## InP, phosphorus on the indium site next to a magnesium-on-indium substitution, charge -1, C1 symmetry, local vibrational mode: the 7th highest of 14 found about its light atoms, mostly of atoms other than the defect's P and Mg, in a phonon gap
r²SCAN results
remark: further local modes may be missing
fraction of the mode's kinetic energy localized on the defect's Mg atom: 0.03

## 4H-SiC (P6₃mc), carbon vacancy next to a gallium-on-silicon substitution, 4H polytype, charge +1, on the C site with 4 Si at 1.89 Å and the Si site with 4 C at 1.89 to 1.90 Å, atom: Si with 3 C at 1.86 Å, 2.0 Å from the defect
HSE06 ΔSCF on r2SCAN geometries results
remark: such values missed their lab check; the frozen core may make Si's shifts 10 to 20% too large
Si 2p BE shift referenced to the same crystallographic site in the pristine host: 0.65 eV
ΔE_B(Si 2p) relative to the perfect-crystal Si site average: 0.67 eV

## gas-phase dissociative electron attachment e⁻ + Si(OMe)3(Me-amd) → Si(OMe)3 + Me-amd⁻, Me-amd: N,N'-dimethylacetamidinato
PBE0-D3(BJ)//ωB97X-D3(BJ) results
remark: not checked against measurements
thermochemical threshold E_th(0 K): 2.62 eV

## SiHSi* dissociation to SiH* + Si* at the (100) surface of rhodium
harmonic transition-state theory on RPBE//rev-vdW-DF2 results
remark: an adsorbate has partly split
decadic logarithm of the forward rate coefficient in s⁻¹ at 200 °C: 1.6
decadic logarithm of the forward rate coefficient in s⁻¹ at 300 °C: 3.6
decadic logarithm of the forward rate coefficient in s⁻¹ at 400 °C: 5.0

## polar Pca2₁ phase of HfO₂ with 6.25 cat.% Ca and compensating vacancies on 3.12% of O sites, (111) film at -2% biaxial strain, one quasi-random Hf30Ca2O62 cell, uniform polarization reversal with oxygen crossing the cation planes, through Pbcm
r²SCAN results
remark: the same calculation in r2SCAN+rVV10 missed its lab check; real films switch at far lower fields
intrinsic coercive field from the maximum slope of the switching path, forward: 18.1 MV/cm
intrinsic switching field from the maximum slope of the energy path, backward: 20.3 MV/cm

## gas-phase dissociative electron attachment e⁻ + Y(OH)(OiPr)2 → Y(OH)(OiPr) + OiPr⁻
B2GP-PLYP-D3(BJ)//ωB97X-D3(BJ) results
remark: not checked against measurements
thermochemical threshold E_th(0 K): 3.07 eV

## ordered Ga₀.₇₅Al₀.₂₅P (P4̄3m), lanthanum-on-aluminum substitution, an ordered alloy, with the pure elements as reservoirs
r2SCAN with HSE06 band edges results
remark: not converged with the cell's size; not checked against measurements
formation energy with the Fermi level at midgap: 1.04 eV
q minimizing the formation energy E_f(q) at E_F = E_g/2 above the VBM: 0.00 e

## α-AlF₃(011̄2), 5c site, ligand transfer F* + AlCl(CH3)2 → Cl* + AlF(CH3)2, which hands Cl to a top Al atom (originally bonded to 5 F; already with 1 Cl in place of as many F), 1.92 nm² cell
HSE06-D3(BJ)//r2SCAN+rVV10 results
remark: not checked against measurements; other bonds change too; the ligand ends on another atom
ΔE_rxn from the most strongly bound state found to the separated products: 2.74 eV

## H₃PO₄ attack on GeH(GeH₃)₂–OH (molecular model of germanium) in water with cleavage of the Ge–O bond, 3 further explicit waters, etchant at 1 mol/L, associative path
ωB97M-V/SMD//B3LYP-D4 results
remark: this method missed its lab check; the change with temperature is unreliable; rough, as its top isn't a saddle
log10(k_Eyring/s⁻¹) per bond at 80 °C with 1 mol/L etchant: 3.9
log10(k_Eyring/s⁻¹) per bond at 160 °C with 1 mol/L etchant: 3.9

## reaction Mo(cyclo[CCHCHCHCH])(Cp)* → Mo(Cp)* + cyclo[CCHCHCHCH]* on Mo/N-terminated β-Mo2N(001)
harmonic transition-state theory on optB88-vdW//rev-vdW-DF2 results
remark: the same calculation in rev-vdW-DF2 missed its lab check on barriers; an adsorbate's ring lies on the surface, and has nearly left its metal; the saddle has no imaginary mode on a rigid slab; the barrier may be too low, as DFT didn't follow the whole path; the barrier may be far too high, as the path may not begin at the reactant's lowest pose
decadic logarithm of the forward rate coefficient in s⁻¹ at 200 °C: -0.2
decadic logarithm of the forward rate coefficient in s⁻¹ at 300 °C: 2.3
decadic logarithm of the forward rate coefficient in s⁻¹ at 400 °C: 4.0

## Al(C2H5)3 adsorbed on Al-terminated γ-TiAl(110) precovered with 2.9 CH3CH(CH3)O per nm², 1.37 nm² cell
RPBE//rev-vdW-DF2 results
remark: the same calculation in rev-vdW-DF2 missed its lab check on clean surfaces; it may split as it lands; an adsorbed state may be short-lived; it binds differently on the clean surface
shift in adsorption energy vs. the clean surface (positive if weaker): 0.99 eV

## monoclinic ZrO₂, scandium-on-zirconium substitution next to a carbon-on-oxygen substitution, charge 0, spin 1/2, on the O site with 3 Zr at a mean 2.09 Å, about C1 symmetry, nucleus: Zr with 6 O at 2.04 to 2.34 Å and 1 C at 2.41 Å, 2.41 Å from the atom with the most spin
HSE06 results
remark: this charge is never the stable one; the isotropic part is numerically unsure by about 3 MHz; the isotropic part lacks core polarization
⁹¹Zr hyperfine interaction tensor eigenvalue closest to zero: -12.2 MHz
intermediate-magnitude principal value of the ⁹¹Zr hyperfine tensor: -14.2 MHz
zirconium-91 principal hyperfine coupling (largest in magnitude): -24.7 MHz

## reaction AlH3(N(CH3)3)* → AlH3* + N(CH3)3* on Al/Ir-terminated IrAl(110) precovered with 6.8 Cl per nm², 1.02 nm² cell
harmonic transition-state theory on r2SCAN+rVV10//rev-vdW-DF2 results
remark: the same calculation in rev-vdW-DF2 missed its lab check on clean surfaces' barriers; it may split as it lands; may be too fast, as any rise to the separated fragments isn't counted
decadic logarithm of the forward rate coefficient in s⁻¹ at 200 °C: 3.5
decadic logarithm of the forward rate coefficient in s⁻¹ at 300 °C: 5.4
decadic logarithm of the forward rate coefficient in s⁻¹ at 400 °C: 6.8

## amorphous In-Ga-Zn oxide (In:Ga:Zn = 5:1:6), O atom (bonded to 1 In, 1 Ga and 2 Zn; 3.04 Å from the defect) at an O vacancy holding one H (charge +1; as H on metal; the missing O was bonded to 4 Zn; nearest metals Zn at 1.9 Å, Zn at 1.9 Å, Zn at 1.9 Å, Zn at 2.2 Å and Ga at 3.4 Å)
HSE06 on r2SCAN geometries results
remark: such values missed their lab check; a learned potential made the glass
C_Q (e²qQ/h) of ¹⁷O: 2.09 MHz

## clean β-Ga₂O₃(010) surface, C atom (bonded to H, 2 C and Hf) of intact adsorbed HfCp(NMe2)3, coverage 0.73 per nm²
HSE06 ΔSCF on r2SCAN+rVV10 geometries results
remark: its lab check passed, but had no case like this; the surface is metastable, as it has a lower form; partly dissociated, with a bond stretched by over 18%; a bond of the surface opens
binding energy E_b of the carbon 1s level with respect to the vacuum level of the surface without adsorbates (calibrated to one measured line): 289.41 eV

## amorphous Al₂O₃/amorphous InGaZnO₄ heterostructure, Al atom (bonded to 4 O at 1.77 to 1.96 Å and 1 F at 1.78 Å; bonded to the added F; 3.3 Å into the amorphous Al2O3 from the other interface) at an O vacancy with added 2 F (charge 0; 5.6 Å into the amorphous Al2O3 from the interface) in a stack
HSE06 ΔSCF results
remark: atoms' shifts narrowly missed their lab check; one small model of the interface; the frozen core made Al's shifts 12% off in test molecules
Al 2p XPS peak shift toward higher binding energy from the average position inside the amorphous Al₂O₃ before the defect is introduced: 0.64 eV

## amorphous In-Ga-Zn oxide (In:Ga:Zn = 10:1:1), O atom (bonded to 3 In; 3.61 Å from the defect) at an O vacancy (charge +2; the missing O was bonded to 2 In and 1 Ga; nearest metals Ga at 1.3 Å, In at 2.4 Å, In at 2.5 Å, Zn at 2.9 Å and In at 3.3 Å)
r²SCAN results
remark: not checked against measurements; a learned potential made the glass; includes a lasting rearrangement of the glass; without the cell's charged background, about 0.2 eV higher per unit of positive charge; with the core hole its sign may differ
O 1s BE shift (initial state only) vs. mean O BE of the defect-free film: -0.39 eV
O 1s BE shift (initial state only, same atom, defective minus pristine): -0.18 eV

## gaseous Al(C5Me5), name: (pentamethylcyclopentadienyl)aluminium
binary-encounter-Bethe (BEB) theory on G0W0 levels//ωB97X-D3(BJ) results
remark: this method missed its lab check
peak electron-impact TICS: 30.6 Å²

## gas-phase dissociation MgCp(SiMe3) → Mg(SiMe3) + Cp
B2GP-PLYP-D3(BJ)//ωB97X-D3(BJ) results
remark: not checked against measurements
bond strength (BDE, 0 K): 3.64 eV

## amorphous GaZnO_x (Ga/Zn = 2/1), O atom (of a hydroxyl; neighbours Ga at 1.85 Å (which has 4 O), Ga at 1.87 Å (4 O); H at 1.053 Å; 1.05 Å from the defect) at interstitial H (charge +1; as a hydroxyl; nearest metals Ga at 2.2 Å, Ga at 2.4 Å, Ga at 2.6 Å, Ga at 3.1 Å and Zn at 3.3 Å)
r2SCAN with half a core hole results
remark: such values missed their lab check; a learned potential made the glass
shift in the O K-edge absorption threshold with respect to the same atom without the defect: 2.17 eV
E_centroid(with defect) − E_centroid(without defect) for the same atom's O K-edge absorption: 1.78 eV

## bare InAs(110), F atom (in F5W; bonded to W; F-W 1.89 Å) of the adsorbed product of the step WF6 → WF5* + F*, coverage 0.64 per nm²
r2SCAN+rVV10 results
remark: the product may have lower forms
height along the surface normal, measured from the adsorbate-free slab's topmost heavy atom: 2.8 Å

## the reaction AlCl3* → AlCl2* + Cl* on Al-terminated Al3Ta(110) precovered with 15.1 F per nm², 1.4 nm² cell
RPBE//rev-vdW-DF2 results
remark: the surface itself rearranges; the layer rearranges into a lower form than its reference; it may split as it lands; counts from the reactant's rearranged layer; the search may have missed a lower arrangement of the layer; may include a further rebuilding of the surface
barrier height from the adsorbed reactant to the transition state: 0.32 eV

## the reaction CH3CH* → CH3C* + H* on Ni/Si-terminated NiSi(010) (axes b < a < c)
r2SCAN+rVV10//rev-vdW-DF2 results
remark: not checked against measurements
ΔE_rxn (species adsorbed separately): 0.16 eV

## a-InGaZnO (In:Ga:Zn = 1:3:6), O atom (neighbours Zn at 2.06 Å (which has 4 O), Zn at 2.08 Å (5 O), In at 2.11 Å (5 O), In at 2.14 Å (4 O); 2.78 Å from the defect) at an O vacancy holding one H (charge 0; as H on metal; the missing O was bonded to 3 In and 1 Zn; nearest metals Zn at 2.3 Å, In at 2.3 Å, In at 2.3 Å, In at 2.6 Å and In at 3.0 Å)
r²SCAN results
remark: a learned potential made the glass; it may ionize in a larger cell; this form is never the stable one in HSE06
s-orbital spin population in the atom's PAW sphere: 0.006 electrons
p component of the local spin magnetization in the PAW sphere: 0.041 electrons

## Ge(111), with one H on each top Ge atom, reaction Ge-H* + InMe3 → Ge-InMe2* + CH4 (ligand exchange on a hydrogen-ended surface), 1.25 nm² cell
transition-state theory on HSE06-D3(BJ)//r2SCAN+rVV10 results
remark: not checked against measurements
lg(r/s⁻¹) per free surface site, gas → TS, 1 Torr, 100 °C: -5.8
lg(r/s⁻¹) per free surface site, gas → TS, 1 Torr, 200 °C: -4.6
lg(r/s⁻¹) per free surface site, gas → TS, 1 Torr, 300 °C: -3.7
lg(r/s⁻¹) per free surface site, gas → TS, 1 Torr, 400 °C: -3.1
log10 of the surface reaction rate constant in s⁻¹, starting from the adsorbed state, at 100 °C: -0.8
log10 of the surface reaction rate constant in s⁻¹, starting from the adsorbed state, at 200 °C: 1.9

## HfO₂/Si(001), added Sb atom (bonded to 1 O at 2.02 Å and 2 Si at 2.61 to 2.62 Å; 0.1 Å into the Si from the interface) at a Si dangling bond (backed by two Si and one O) with Sb in place of the Si (charge 0; 0.1 Å into the Si from the interface) in a stack
HSE06 results
remark: one small model of the interface
net charge on Sb from ground-state IAO population analysis: 0.61 e

## reaction of SiHCl₃ with HBr to form SiBrCl₃ and H₂ in the gas phase
transition-state theory with Eckart tunneling on ωB97M-V//ωB97X-D3(BJ) results
remark: this method missed its lab check on rates
log10 of the per-collision reaction probability at 100 °C in the high-pressure limit: -28.7
log10 of the per-collision reaction probability at 200 °C in the high-pressure limit: -23.5
log10 of the per-collision reaction probability at 300 °C in the high-pressure limit: -20.0
log10 of the per-collision reaction probability at 400 °C in the high-pressure limit: -17.5

## gas-phase protolysis TaH3Cp2 + HBr → TaH2Cp2Br + H2
PBE0-D3(BJ)//ωB97X-D3(BJ) results
remark: the same calculation in ωB97M-V missed its lab check on activation energies
ΔH‡(298 K) relative to separated reactants on the singlet surface: 48.3 kJ/mol

## vapor-phase conversion of GeH₃Cl and BH₃ into GeH₄ and BH₂Cl by exchange of ligands
ωB97M-V//ωB97X-D3(BJ) results
Eckart tunneling correction factor for the highest transition state at 100 °C: 1.1
Eckart tunneling correction factor for the highest transition state at 200 °C: 1
Eckart tunneling correction factor for the highest transition state at 300 °C: 1
Eckart tunneling correction factor for the highest transition state at 400 °C: 1

## otherwise H-saturated Si(001)(2×1), reaction PHC(CH3)3* → PH2* + CH2C(CH3)2(g) (β-hydride elimination; the group's β H atom goes to the P atom that bore the alkyl) at the two atoms of one dimer (Si-PHC(CH3)3 and Si-H), 2.36 nm² cell
r2SCAN+rVV10 results
zero-point vibrational contribution to the energy of reaction to the separated products: -0.18 eV

## Ta₅N₆ (P6₃/mcm), Inᵢ migration
RPBE on r2SCAN geometries results
remark: not checked against measurements; a lower path may be missing; may be a little too low, as the path may rely on the cell's periodic images
migration barrier in all three dimensions: 5.86 eV
solution energy at the highest saddle point, relative to bulk In: 11.05 eV
interstitial migration energy E_m along a path that never takes a substitutional site: 13.24 eV

## 6-layer WS₂ multilayer with the stacking sequence AbA CaC AbA CaC AbA BcB, sites lettered from the bottom, anions in capitals
r2SCAN+rVV10 results
remark: not checked against measurements
absolute Γ-point VBM position (referenced to the vacuum above): -5.380 eV
layer 1 contribution to the VBM (layers counted from the bottom): 3 %
layer 2 contribution to the VBM (layers counted from the bottom): 13 %
layer 3 contribution to the VBM (layers counted from the bottom): 28 %
layer 4 contribution to the VBM (layers counted from the bottom): 28 %
layer 5 contribution to the VBM (layers counted from the bottom): 22 %